DFT results

At the r²SCAN with HSE06 band edges level, an interstitial hydrogen atom (Hᵢ) in ordered Ba₁.₅Ca₀.₅Si [Ibam] shows a transition level (1+/1-) above E_v of 0.23 eV and a transition level (1+/1-) below E_c of 0.12 eV.

According to r²SCAN with HSE06 band edges, a vacant oxygen site (Va_O) in Sb₃O₄F [P2₁/c] (site multiplicity 4, Wyckoff letter e, coordinates 0.38 0.17 0.53) (remark: further charges may be stable) has a transition level (2+/0) above E_v of 1.79 eV, a transition level (2+/0) below E_c of 2.19 eV, a transition level (0/2-) above E_v of 3.09 eV and a transition level (0/2-) below E_c of 0.90 eV.

At the HSE06 hybrid DFT level, Mg on Hf's site next to Sc on Hf's site in HfZrO4 [Pc] (an ordered alloy) (remark: the host may rearrange around Mg_Hf–Sc_Hf(+1); the host may rearrange around Mg_Hf–Sc_Hf(0)) shows a donor level (1+/0) above E_v of 0.76 eV and a donor level (1+/0) below E_c of 4.82 eV.

According to HSE06 hybrid DFT, C on N's site in Ba3Ca2Si2N6 [C2/c] (site 8f at 0.21 0.09 0.45) has an acceptor level (0/1-) above E_v of 1.20 eV and an acceptor level (0/1-) below E_c of 1.43 eV.

At the r²SCAN+rVV10 with HSE06 band edges level, a europium substitutional on indium (Eu_In) in ordered In₀.₅Al₀.₅Sb [R3m] (remark: further charges may be stable) shows an acceptor level (0/1-) above E_v of 0.28 eV and an acceptor level (0/1-) below E_c of 0.88 eV.

At the HSE06 hybrid DFT level, a vacant oxygen site (Va_O) in barium titanate (BaTiO₃) [C222₁] (at (0, 0.52, 0.25) on the 4b Wyckoff position) (remark: further charges may be stable) shows a double donor level (2+/1+) above E_v of 3.60 eV, a double donor level (2+/1+) below E_c of 0.00 eV, a donor level (1+/0) above E_v of 3.60 eV and a donor level (1+/0) below E_c of 0.00 eV.

At the r²SCAN with HSE06 band edges level, a fluorine substitutional on oxygen (F_O) in strontium orthogermanate (Sr₂GeO₄) [Pna2₁] (4a position with (x, y, z) = (0.14, 0.33, 0.61)) shows a transition level (1+/1-) above E_v of 3.83 eV and a transition level (1+/1-) below E_c of 1.64 eV.

At the r²SCAN with HSE06 band edges level, an iron substitutional on magnesium (Fe_Mg) in olivine-type magnesium thioaluminate (remark: further charges may be stable) shows a double donor level (2+/1+) above E_v of 0.07 eV, a double donor level (2+/1+) below E_c of 3.99 eV, a donor level (1+/0) above E_v of 1.34 eV, a donor level (1+/0) below E_c of 2.73 eV, an acceptor level (0/1-) above E_v of 3.37 eV and an acceptor level (0/1-) below E_c of 0.69 eV.

According to HSE06 hybrid DFT, antisite magnesium on the vanadium sublattice (Mg_V) in brannerite-type magnesium metavanadate has a triple acceptor level (2-/3-) above E_v of 3.21 eV and a triple acceptor level (2-/3-) below E_c of 0.95 eV.

At the HSE06 hybrid DFT level, Cr on Zn's site in CdZn3Se4 [P-43m] shows a donor level (1+/0) above E_v of 0.44 eV and a donor level (1+/0) below E_c of 1.66 eV.

According to HSE06 hybrid DFT, the nitrogen–chlorine complex (Nᵢ–Cl_C) in 4H-silicon carbide has an acceptor level (0/1-) above E_v of 2.97 eV and an acceptor level (0/1-) below E_c of 0.17 eV.

At the r²SCAN with HSE06 band edges level, a bromine substitutional on selenium (Br_Se) in zinc selenide (ZnSe) shows a donor level (1+/0) above E_v of 2.40 eV and a donor level (1+/0) below E_c of 0.02 eV.

According to HSE06 hybrid DFT, antisite niobium on the magnesium sublattice (Nb_Mg) in LaMg₂NbN₄ [Pmn2₁] has a triple donor level (3+/2+) above E_v of 2.22 eV, a triple donor level (3+/2+) below E_c of 1.28 eV, a double donor level (2+/1+) above E_v of 2.39 eV, a double donor level (2+/1+) below E_c of 1.11 eV, a donor level (1+/0) above E_v of 2.94 eV and a donor level (1+/0) below E_c of 0.56 eV.

At the HSE06 hybrid DFT level, the potassium–aluminum complex (Kᵢ–Al_Si) in alpha-quartz silica [P3₂21] shows a donor level (1+/0) above E_v of 0.56 eV and a donor level (1+/0) below E_c of 7.22 eV.

According to r²SCAN with HSE06 band edges, K on Ba's site in BaSn(PO4)2 [C2/m] (remark: further charges may be stable) has an acceptor level (0/1-) above E_v of 1.59 eV and an acceptor level (0/1-) below E_c of 4.36 eV.

According to r²SCAN with HSE06 band edges, a vacant oxygen site (Va_O) in magnesium selenate (MgSeO₄) [Cmcm] (8f (0, 0.24, 0.04)) (remark: further charges may be stable) has a donor level (1+/0) above E_v of 0.93 eV.

At the r²SCAN+rVV10 with HSE06 band edges level, a lanthanum substitutional on molybdenum (La_Mo) in 2H-molybdenum disulfide (remark: further charges may be stable) shows an acceptor level (0/1-) above E_v of 0.40 eV, an acceptor level (0/1-) below E_c of 1.08 eV, a double acceptor level (1-/2-) above E_v of 0.70 eV and a double acceptor level (1-/2-) below E_c of 0.77 eV.

At the HSE06 hybrid DFT level, the magnesium–cadmium complex (Mg_Ga–Cd_Ga) in gallium nitride (GaN) shows an acceptor level (0/1-) above E_v of 0.36 eV, an acceptor level (0/1-) below E_c of 2.84 eV, a double acceptor level (1-/2-) above E_v of 1.14 eV and a double acceptor level (1-/2-) below E_c of 2.06 eV.

According to HSE06 hybrid DFT, S on F's site in Sr3B6O11F2 [P21] (site 2a at 0.37 0.92 0.39) has a triple donor level (3+/2+) above E_v of 0.77 eV, a triple donor level (3+/2+) below E_c of 6.47 eV, a double donor level (2+/1+) above E_v of 0.84 eV, a double donor level (2+/1+) below E_c of 6.40 eV, a donor level (1+/0) above E_v of 2.52 eV and a donor level (1+/0) below E_c of 4.72 eV.

At the r²SCAN+rVV10 with HSE06 band edges level, interstitial H in rock-salt BaTe [Fm-3m] shows a transition level (1+/1-) above E_v of 1.22 eV and a transition level (1+/1-) below E_c of 1.09 eV.

According to r²SCAN with HSE06 band edges, C vacancy in Cs2C2O4 [P21/c] (site 4e at 0.33 0.61 0.67) (remark: further charges may be stable) has a donor level (1+/0) above E_v of 1.04 eV, a donor level (1+/0) below E_c of 4.87 eV, an acceptor level (0/1-) above E_v of 2.68 eV, an acceptor level (0/1-) below E_c of 3.24 eV, a double acceptor level (1-/2-) above E_v of 4.45 eV and a double acceptor level (1-/2-) below E_c of 1.46 eV.

According to HSE06 hybrid DFT, the hafnium–aluminum complex (Hf_Si–Al_Si) in β-silicon nitride (remark: some electrons of Al_Si–Hf_Si(-2) may be the host's own; some electrons of Al_Si–Hf_Si(-3) may be the host's own) has a triple acceptor level (2-/3-) above E_v of 5.36 eV and a triple acceptor level (2-/3-) below E_c of 0.42 eV.

At the HSE06 hybrid DFT level, Ta vacancy in MgTa2O6 [P42/mnm] (remark: further charges may be stable) shows a transition level (0/5-) above E_v of 1.62 eV and a transition level (0/5-) below E_c of 2.78 eV.

At the DD-RSH-CAM level, F on O's site in beta-PbO [Pbcm] (remark: further charges may be stable) shows a transition level (1+/1-) above E_v of 3.36 eV and a transition level (1+/1-) below E_c of 0.02 eV.

According to r²SCAN with HSE06 band edges, antisite fluorine on the oxygen sublattice (F_O) in K₅Y₂Si₄O₁₃F [P2₁/m] (site multiplicity 2, Wyckoff letter e, coordinates 0.72 0.25 0.49) has a transition level (1+/1-) above E_v of 4.72 eV and a transition level (1+/1-) below E_c of 1.46 eV.

At the HSE06 hybrid DFT level, a vacant yttrium site (Va_Y) in Y₃ScO₆ [Cmc2₁] (at (0.2, 0.39, 0.05) on the 8b Wyckoff position) shows a double donor level (2+/1+) above E_v of 0.53 eV, a double donor level (2+/1+) below E_c of 4.86 eV, a donor level (1+/0) above E_v of 1.11 eV, a donor level (1+/0) below E_c of 4.28 eV, an acceptor level (0/1-) above E_v of 1.17 eV and an acceptor level (0/1-) below E_c of 4.22 eV.

At the r²SCAN with HSE06 band edges level, a vacant cesium site (Va_Cs) in cubic perovskite cesium calcium fluoride (remark: further charges may be stable) shows an acceptor level (0/1-) above E_v of 1.95 eV and an acceptor level (0/1-) below E_c of 7.29 eV.

According to r2SCAN meta-GGA, Sn on Ga's site next to a vacancy of In in InGaZnO4 [P2/m] (an ordered alloy) (remark: Sn_Ga–v_In(+2) can rearrange into a lower defect; the host may rearrange around Sn_Ga–v_In(+2); a lower state of Sn_Ga–v_In(+2) may be missing; the host may rearrange around Sn_Ga–v_In(+1); Sn_Ga–v_In can rearrange into a lower defect) has a double donor level (2+/1+) above E_v of -0.11 eV.

According to HSE06 hybrid DFT, interstitial H in SnTe [Pnma] (remark: further charges may be stable) has a transition level (1+/1-) above E_v of 0.42 eV and a transition level (1+/1-) below E_c of 0.05 eV.

According to r²SCAN with HSE06 band edges, a vacant titanium site (Va_Ti) in Ca₄TiN₄ [P-1] has a double acceptor level (1-/2-) above E_v of 1.79 eV, a double acceptor level (1-/2-) below E_c of 0.70 eV, a transition level (2-/4-) above E_v of 2.46 eV and a transition level (2-/4-) below E_c of 0.02 eV.

At the r2SCAN meta-GGA level, an interstitial copper atom (Cuᵢ) in alpha-alumina [R-3c] (remark: the host may rearrange around Cu_i(-1)) shows a transition level (1+/1-) above E_v of 6.36 eV.

According to HSE06 hybrid DFT, the aluminum self-interstitial (Alᵢ) in Ba₃AlF₉ [Pnma] has a transition level (3+/1+) above E_v of 6.30 eV, a transition level (3+/1+) below E_c of 2.65 eV, a donor level (1+/0) above E_v of 6.37 eV, a donor level (1+/0) below E_c of 2.58 eV, an acceptor level (0/1-) above E_v of 7.19 eV and an acceptor level (0/1-) below E_c of 1.76 eV.